Simulation summary

An O atom (bonded to 2 In and 2 Zn; 3.83 Å from the defect) at interstitial H (charge -1; as a hydroxyl; nearest metals Zn at 2.4 Å, Ga at 2.4 Å, Zn at 2.4 Å, Zn at 2.7 Å and Ga at 3.1 Å) in amorphous In-Ga-Zn oxide (In:Ga:Zn = 2:1:3) was studied in r2SCAN (remark: not checked against measurements; a learned potential made the glass; it may ionize in a larger cell; metals trap two of the electrons, and in HSE06 such forms are almost never as stable as charge +1; without the cell's charged background, about 0.2 eV higher per unit of positive charge; with the core hole its sign may differ), where its initial-state contribution to the O 1s binding energy shift from the average over O atoms in the defect-free film equals -0.35 eV and its initial-state ΔBE(O 1s) vs. the same atom without the defect equals -0.10 eV.
Within PBEsol on HSE06 geometries, nickel incorporated on the boron sublattice in zinc-blende BN (charge -1, spin 1, about Cs symmetry, nucleus: N with 3 B at 1.50 to 1.51 Å and 1 Ni at 1.82 Å, 1.82 Å from the atom with the most spin, mean of 2 alike) is found to have a ¹⁴N isotropic hyperfine coupling constant of 4.78 MHz, an axial part b of the ¹⁴N hyperfine interaction (A∥ = a_iso + 2b) of 4.42 MHz, a ¹⁴N nuclear quadrupole coupling constant of -0.92 MHz and a site spin magnetisation (Voronoi-cell integration) of 0.152 electrons.
Within rev-vdW-DF2, the band of the Si-O stretch of OH bonded to Hf and Si (one mode per cell) at the reacting site before the step O-HfCl3* + H → O-HfCl2* + HCl (earlier: HfCl4 binds at O-H and loses Cl as HCl) on OH-terminated α-cristobalite SiO2(101) with 4.9 single Si-OH groups per nm² (1.6 nm² cell) (remark: not checked against measurements; less sure, as it couples to atoms that were held) is found to have an infrared band strength per cell for out-of-plane polarisation of 37 km/mol.
Within PBEsol on r2SCAN geometries, the recoil ejection of HfF from the surface of fluorinated monoclinic HfO2(001) (7.6 bridging F per nm²) after a further 5.7 replacements per nm² of O by 2 F (kick along the outward normal to the group HfF as a whole, which has 2 Hf-O and 5 Hf-F bonds to the surface and whose Hf lies 1.61 Å below the highest atom, 1.06 nm² cell at 0 K) (remark: not checked against measurements) is found to have an unrelaxed binding energy of HfF (cost of removal as a neutral unit, all atoms fixed) of 20.55 eV.
Within r2SCAN, C on Si's site next to interstitial F in diamond cubic Si [Fd-3m] (net spin 0 μB at charge +1 and 1 μB at charge 0) (remark: one charge is never the lowest (negative U); such energies were too low in their lab check) is found to have a vertical optical transition energy for electron ionization at q = 0 of 0.26 eV and a vertical luminescence energy for valence-band hole capture, initial defect charge 0 of 0.51 eV.
The mean spectrum of 8 random O atoms in In-Ga-O in the amorphous phase (In:Ga at. ratio 1:2) (defect-free, quenched sample 7, 1 eV broadening, energy scale calibrated to ZnO's measured peak) was studied in LAK with a full core hole on r2SCAN geometries (remark: such values missed their lab check; a learned potential made the glass), where its X-ray absorption onset E_onset at the O K edge (0.25 Mb criterion) equals 532.40 eV, its center of gravity of the O K-edge absorption from 528 to 548 eV equals 538.70 eV and its position of the only O K-edge absorption peak equals 534.4 eV.
Within HSE06 ΔSCF on r2SCAN+rVV10 geometries, an Al atom (bonded to 3 Cl, and to 3 O of the surface) of intact adsorbed AlCl3 on AlN(0001) with H2O adsorbed on a quarter of the first-layer Al atoms and OH on all the others (coverage 1.00 per nm²) (remark: its lab check passed, but had no case like this; the slab has an unscreened polarization field; the surface is metastable, as it has a lower form; the slab's own field lowers the top's lines by roughly 0.55 eV against the substrate's; its calibration, in a metal, may not carry over; a bond of the surface opens) is found to have a binding energy E_b of the aluminum 2p3/2 level with respect to the vacuum level of the surface without adsorbates (calibrated to one measured line) of 79.27 eV.
Within PBEsol, Co [P6_3/mmc, #194] (in shear on (11-20) along [0001], other stresses relaxed) is found to have an energy increase ΔE relative to the unsheared crystal at 1.4% shear strain of 0.7 meV atom⁻¹, an energy increase ΔE relative to the unsheared crystal at 3.5% shear strain of 4.4 meV atom⁻¹, an energy increase ΔE relative to the unsheared crystal at 7% shear strain of 17.3 meV atom⁻¹ and an energy increase ΔE relative to the unsheared crystal at 10.5% shear strain of 37.1 meV atom⁻¹.
Within harmonic transition-state theory on rev-vdW-DF2, the reaction Ru(PhEt)(chd)* → Ru(chd)* + PhEt* on Ru(10-15) precovered with 5.9 NH per nm² (1.69 nm² cell, PhEt: ethylbenzene, chd: 1,3-cyclohexadiene) (remark: this method missed its lab check on clean surfaces' barriers; the layer rearranges into a higher form than its reference, and a lower one may exist; the search may have missed a lower arrangement of the layer; may be too fast, as any rise to the separated fragments isn't counted) is found to have a log10 of the unblocked reaction probability per gas-surface encounter at 300 °C (no blocking by the layer) of 0.0.
the reaction Al(C2H5)3* + RuCl4* → Al(C2H5)3Cl* + RuCl3* on Al/Ru-terminated RuAl(110) was studied in rev-vdW-DF2 (remark: this method puts whole depositions too far uphill; a bond is so stretched that an adsorbate may be little more than its pieces), where its reaction energy relative to isolated adsorbed species, without coadsorbate interactions equals 1.17 eV.
a free-standing (011) film of 8 cation layers cut from polar orthorhombic (Pca21) Hf0.5Zr0.5O2 (polar axis c, Hf and Zr in alternate planes, with 3 × (O replaced by NH) on each face per 37 Å² cell) was studied in r2SCAN+rVV10 (remark: not checked against measurements; it may have no barrier to the lower form; only metastable), where its (d_7,8 − d_bulk)/d_bulk for cation planes numbered from the +P face equals -12.5 %.
Randomly placed Ru atoms on Ta sites in Ta2N [P-3m1, #164] (12.1 per 100 lattice sites, or 18% of the Ta sites) was studied in r2SCAN on PBEsol geometries, where its Fermi-level DOS per atom equals 0.41 states/(eV atom).
Within r2SCAN, an In atom (bonded to 5 O; 3.17 Å from the defect) at interstitial H (charge -1; as a hydroxyl; nearest metals Ga at 2.4 Å, In at 2.8 Å, In at 3.0 Å, In at 3.2 Å and Ga at 3.2 Å) in amorphous In-Ga-Zn-O (In:Ga:Zn = 3:2:1) (remark: not checked against measurements; a learned potential made the glass; it may ionize in a larger cell; metals trap two of the electrons, and in HSE06 such forms are almost never as stable as charge +1; includes a lasting rearrangement of the glass; without the cell's charged background, about 0.2 eV higher per unit of positive charge; with the core hole its sign may differ) is found to have an initial-state contribution to the In 1s binding energy shift from the average over In atoms in the defect-free film of 0.18 eV and an initial-state ΔBE(In 1s) vs. the same atom without the defect of 0.17 eV.
A C atom (bonded to H, 2 C and Mg; one of 2 alike) of intact adsorbed MgCp2 on bare anatase-phase TiO2 (101) substrate (coverage 0.86 per nm²) was studied in PBEsol ΔSCF on r2SCAN+rVV10 geometries (remark: not checked against measurements; partly dissociated, with a bond stretched by over 18%), where its C 1s XPS chemical shift vs. C bonded to H, 2 C and Mg in gaseous Cp2Mg equals -1.18 eV.
the SiH4* → SiH3* + H* step on Si-terminated TaSi2(10-12) at a CH3 precoverage of 7.9 nm⁻² (1.53 nm² cell) was studied in harmonic transition-state theory on optB88-vdW//rev-vdW-DF2 (remark: the same calculation in rev-vdW-DF2 missed its lab check on clean surfaces' barriers; the layer has a lower arrangement that the search missed; the surface itself rearranges; the layer rearranges into a higher form than its reference, and a lower one may exist; any barrier to entering the layer is left out), where its log10 of the unblocked reaction probability per gas-surface encounter at 300 °C (no blocking by the layer) equals -0.1.
Within r2SCAN + T-matrix, Cu on C's site in 4H-SiC [P63mc] (4H polytype, quasi-cubic (k) C site, charge +3, Cu relaxed off the site) (remark: not checked against measurements; the defect's scattering is probably a little low; a charged defect's resonance can depend on the cell's size) is found to have a lowest-lying phonon scattering resonance frequency, phase-shift derived, sharp or broad of 3.2 THz.
A pair made of phosphorus incorporated on the nitrogen sublattice and an interstitial beryllium atom in wurtzite GaN [P6_3mc, #186] (charge +1, spin 1/2, about Cs symmetry, nucleus: Ga with 3 N at 1.92 Å and 1 P at 2.24 Å, 4.3 Å from the atom with the most spin) was studied in r2SCAN on HSE06 geometries (remark: this charge is never the stable one; the isotropic part lacks core polarization; in a test radical the isotropic part was over 25% off the all-electron value), where its isotropic hf interaction constant a of ⁶⁹Ga equals 201 MHz and its ⁶⁹Ga anisotropic hyperfine parameter b (A∥ = a + 2b) equals 7.33 MHz.
Iridium incorporated on the gallium sublattice in α-Ga2O3 [R-3c, #167] was studied in r2SCAN (remark: the spin is unsure), where its Ir local moment for q = +1 (PAW sphere) equals 0.70 μB.
A Zn atom (bonded to 4 O; 3.70 Å from the defect) at an O vacancy with one H 2.8 Å away (charge -1; as H on metal; the missing O was bonded to 3 Ga; the metals nearest to the vacant site are Ga at 1.5 Å, Ga at 1.6 Å, Ga at 2.5 Å, Zn at 3.3 Å and Zn at 3.7 Å) in amorphous Ga-Zn oxide (Ga:Zn = 1:2) was studied in HSE06 on r2SCAN geometries (remark: such values missed their lab check; a learned potential made the glass; metals trap two of the electrons, and in HSE06 such forms are almost never as stable as charge +1), where its ⁶⁷Zn quadrupole coupling constant (C_Q) equals 12.6 MHz.
the cleavage of the Ga–O bond in the Ga(OH)2(H2O)–OIn(OH)2(H2O) cluster (a model of In, Ga, Zn or Sn oxide, e.g. IGZO or ITO) by aqueous HCl (3 further explicit waters, etchant at 1 mol/L, its parts already together, a path on which the metal first binds the new group) was studied in r2SCAN-D4/SMD//B3LYP-D4 (remark: this method missed its lab check; includes the metal's uptake of water; the metal may hold too few waters; forms with a further bridge, which can be much lower, were left out), where its G_rel of the product complex (25 °C, reference: infinitely separated reactants) equals -77.8 kJ/mol.
The reaction La* + Hacnac(g) → La(acnac)* + H* (on O) (acnac = 4-iminopent-2-en-2-olate) at a top La atom (originally bonded to 6 O) on clean hexagonal La2O3(0001) surface (1.20 nm² cell) was studied in r2SCAN+rVV10 (remark: not checked against measurements), where its ligand-uptake reaction energy equals -1.53 eV.
an O vacancy with 2 N in place of 2 O beside it near the interface of orthorhombic Hf0.5Zr0.5O2(100) on amorphous SiO2 (0.3 Å into the orthorhombic Hf0.5Zr0.5O2 from interface 1) was studied in HSE06 (remark: one site in one model; the defect moves or rebonds away from this site; this method missed its lab check), where its E_t − E_V (+6/+5, o-Hf0.5Zr0.5O2) equals 1.04 eV.
Sn4Ni3 [C2/m, #12] ((101) top surface, current along [010], single crystal with fully diffuse surfaces) was studied in r2SCAN + a Boltzmann size-effect model (remark: not checked against measurements; its bulk resistivity comes from a calculation that missed its lab check), where its resistivity of a 5 nm wide square wire at 295 K equals 27.5 uOhm cm, its resistivity of a 10 nm wide square wire at 295 K equals 18.2 uOhm cm and its resistivity of a 20 nm wide square wire at 295 K equals 13.5 uOhm cm.
the cleavage of the Ga–O bond in the Ga(OH)2(H2O)–OZn(OH)(H2O)2 cluster (a model of In, Ga, Zn or Sn oxide, e.g. IGZO or ITO) by aqueous H3PO4 (3 further explicit waters, etchant at 1 mol/L, an alternative to the lowest path found, a path on which the metal first binds the new group) was studied in PBE0-D3(BJ)/SMD//B3LYP-D4 (remark: this method missed its lab check; the metal has fewer neighbors than in many solids, so may react far more easily than its film; the metal may hold too few waters; ωB97M-V's barriers on metals are below measured ones; forms with a further bridge, which can be much lower, were left out), where its Gibbs energy of activation at 25 °C taken as the largest increase from the reactants or any preceding minimum equals 49.3 kJ/mol.
Within r2SCAN, an O atom (bonded to 3 Ga at 1.87 to 2.01 Å) in Ga-Zn-O in the amorphous phase (Ga:Zn at. ratio 2:1) (defect-free, quenched sample 6) (remark: such values missed their lab check; a learned potential made the glass) is found to have a C_Q(¹⁷O) of 5.17 MHz and a η (EFG) of 0.69.
Within HISS, an O vacancy with added NH near the a-La2O3/a-SiO2 interface (1.8 Å into the amorphous La2O3 from interface 1) (remark: one site in one model; a nearby site is lower; a lower state of another sort isn't counted; not checked against measurements) is found to have a NH binding energy (positive = bound) vs. the free radical, charge state +1 before and after of 3.54 eV.
NH3_ad on the molybdenum (321) facet already bearing Cp ligands at a surface density of 2.4 nm⁻² (1.67 nm² cell) was studied in r2SCAN+rVV10//rev-vdW-DF2 (remark: the same calculation in rev-vdW-DF2 missed its lab check on clean surfaces; the layer has a lower arrangement that the search missed), where its adsorption energy, with more negative values meaning stronger binding equals -0.77 eV.
The reaction Al* + 3 F* + 2 NH3(g) → Al vacancy + AlF(NH2)2(g) + 2 HF(g) at a top Al atom (originally bonded to 3 O and 3 F) on surface-fluorinated α-Al2O3(0001), 15.3 F nm⁻² (1.37 nm² cell) was studied in RPBE//r2SCAN+rVV10 (remark: r2SCAN+rVV10 missed its lab check on which materials etch), where its overall reaction energy per removed atom equals 4.31 eV.
Within PBE0-D3(BJ) on r2SCAN+rVV10 geometries, the reaction Si-N + H2 → Si-H + H-N of one molecule with one Si-N bond in hydrogenated amorphous silicon carbonitride (a-SiCN:H, 21 at.% H, Si46N32C26H28 cell) (at one 1.81 Å bond picked as typical, with the attacked Si bonded to 3 N and 1 C, and the leaving N to 3 Si at angles of 113° and 121° to the bond) (remark: barely checked against measurements; the glass is a bond-switching model; other bonds change too; this glass's gap and easiest reactions may be those of defects; probably about 0.2 eV too low, to judge by coupled cluster on molecules) is found to have a transition state energy E_TS (referenced to the free gas and pristine glass) of 2.31 eV and a barrier to reaction from the molecule's energetically most favourable state beside the bond of 1.85 eV.
Within HSE06, an As vacancy near the pseudomorphic Al0.25Ga0.75As/GaAs(001) interface (6.4 Å into the GaAs from interface 1, at a site bonded to 4 Ga) (remark: one site in one model; this method missed its lab check; includes rebonding) is found to have a mass-weighted distortion ΔQ (+1/-1) of 14.2 amu^½ Å.
V_Ga near the interface of pseudomorphic In0.5Ga0.5As on InP(001) (8.1 Å into the In0.5Ga0.5As from interface 1, at a site bonded to 4 As) was studied in HSE06 (remark: one site in one model; a broken-symmetry spin state), where its net spin polarization N↑ − N↓ in charge state -1 equals 0.00 μB, its smallest As-As interatomic distance across the vacant site (charge state -1) equals 3.53 Å and its maximum on-site spin moment from Hirshfeld partitioning, on As, charge state -1 equals 0.44 μB.